Ca2NiRhGe2 [P-4m2] was studied in r2SCAN meta-GGA, where its volume per atom equals 19.7 Å3/atom. CuLaBaSeS$_2$ [Cmcm] was studied in r2SCAN+rVV10, where its volume per atom equals 26.2 Å3/atom. Pt$_2$NiTi$_3$ [Cmmm] was studied in r2SCAN meta-GGA, where its volume per atom equals 14.7 Å3/atom. Within r2SCAN meta-GGA, AlPd$_8$ [I4/mmm] is found to have a volume per atom of 14.7 Å3/atom.